First-principles data

| Crystal | Symmetry | System | Method | Remark | Result | lab value |
|---|---|---|---|---|---|---|
| Ge3N4 | I-43d | - | DFT (PBE) | doubtful: it includes the strain energy of another functional's geometry | formation energy 0.0 eV/atom | Ge3N4 (phase not stated): formation enthalpy = -68.2 kJ/mol, or -0.101 eV/atom (298 K) |
| rock-salt zirconium(IV) carbide | Fm-3m, No. 225 | +3% [001] uniaxial strain | DFT-LDA | - | density of states within about 0.2 eV of the Fermi level 0.150 states/eV per atom; mean Fermi velocity 5.500 10⁵ m/s; energy relative to the unstrained cell 15.41 meV/atom; uniaxial stress, positive in tension 12.68 GPa | - |
| orthorhombic SnSi2O6 | C222, No. 21 | - | PBE0 | - | calculated smallest direct gap 5.916 eV | - |
| rhombohedral Hf3Si3N8 | R3, No. 146 | - | PET-OMat-S+D3(BJ) (machine-learned potential) | - | shear modulus (Hill average) 80.85 GPa; Young's modulus (Hill average) 206.2 GPa; elastic constant C11 235.9 GPa; elastic constant C12 91.30 GPa; elastic constant C13 93.82 GPa; elastic constant C33 372.1 GPa | - |
| tetragonal Zn5S3Se2 | I-4m2, No. 119 | - | r2SCAN meta-GGA | - | formation energy -0.9 eV/atom | - |
| cubic HgCo2Ti | Fm-3m, No. 225 | - | PET-OMat-S (machine-learned potential) | - | shear modulus (Hill average) 40.84 GPa; Young's modulus (Hill average) 112.6 GPa; elastic constant C11 187.0 GPa; elastic constant C12 138.8 GPa; elastic constant C44 58.10 GPa; Poisson's ratio (Hill average) 0.379 | - |
| orthorhombic Zn3CaO4 | Amm2, No. 38 | (010)-plane biaxial strain: -1% | DFT-LDA | - | electron effective mass 0.25 m_e | - |
| rhombohedral Bi2CuLiS6 | R3, No. 146 | (0001)-plane biaxial strain: -1.2% | DFT (PBEsol) | - | lattice constant a 6.443 Å; lattice constant c 17.38 Å; density 5.430 g/cm³; mean distance to the nearest neighbour 2.429 Å; shortest distance from S to its first shell of neighbours 2.355 Å; longest distance from S to its first shell of neighbours 2.798 Å | - |